Compound  Case  Functional  Remark  net GPC (Ni, 100 °C) [atoms/nm²]  net GPC (Si, 100 °C) [atoms/nm²]
thermal ALD of NiSi on Ni/Si-terminated NiSi(010) (axes b < a < c) from Ni(EtCp)2, then Si3H8  doses: 10 Pa for 2 s then 100 Pa for 10 s, with 5 s purges  a mean-field microkinetic model on r2SCAN+rVV10//rev-vdW-DF2 (worse than guessing on published processes)  this model missed its lab check; growth from the precursor alone may be false; the model has no sink for the precursor's carbon, so any that stays limits growth; no growth of NiSi; that may be false, as this functional puts deposition too far uphill  0.00  0.00